DFT results

Calculations on Ga_Si substitutional defect at a 30° Shockley partial with C core in cubic silicon carbide (SiC) in No. 216 (Burgers vector 1/6⟨112⟩, line along ⟨110⟩, glide plane (111), core structure: glide set, with its core atoms paired along the line, one defect per 12.3 Å of line) with DFT-r2SCAN (remark: this method missed its lab check in Si) yield a defect–dislocation interaction energy at defect charge q = -1, with attraction counted as positive of 0.45 eV and a defect–dislocation interaction energy at defect charge q = 0, with attraction counted as positive of 0.87 eV.
With HSE06 on r2SCAN geometries, we obtain for Cr on Ga's site at the As core of the perfect 60° dislocation in GaAs in F-43m (Burgers vector 1/2⟨110⟩, line along ⟨110⟩, glide plane (111), core structure: glide set, with a 5/7 ring and a single period, one defect per 16.0 Å of line) (remark: the same calculation in r2SCAN missed its lab check in Si) a defect–dislocation binding energy at E_F = E_V + 0.17 eV, positive for attraction of 0.97 eV and a defect–dislocation binding energy at E_F = E_V + 1.08 eV, positive for attraction of 0.78 eV.
Calculations on Zr_Si at the 90° Shockley partial in cubic silicon (Si) in No. 227 (Burgers vector 1/6⟨112⟩, line along ⟨110⟩, glide plane (111), core structure: glide set, with the single-period reconstruction, one defect per 15.4 Å of line) with dielectric-dependent r2SCAN hybrid on r2SCAN geometries (remark: the same calculation in r2SCAN missed its lab check) yield a defect–dislocation interaction energy at defect charge q = 0, with attraction counted as positive of 1.99 eV.